Computed values

formula, case, theory, remark, ΔE vs. bulk WZ (P63mc) + free H2O at 0 K [meV per cation]
freestanding AlN thin film with (100) surfaces and 8 cation layers derived from the Fm-3m rocksalt structure, "2×2 surface unit cell, area 32 Å², H2O adsorbed on both sides, 3 on each", LDA on r2SCAN+rVV10 geometries, not checked against measurements; it may have no barrier to the lower form; only metastable, 2.4